| formula | space group | method | result |
|---|---|---|---|
| Ba2YZrO6 | C2/m | MACE-MPA-0 (machine-learned potential) | volume 16 Å^3/atom |
| InB4P5 | R3m | TM | electronic density of states near the Fermi level (within about 0.2 eV) 0.148 states/eV per atom |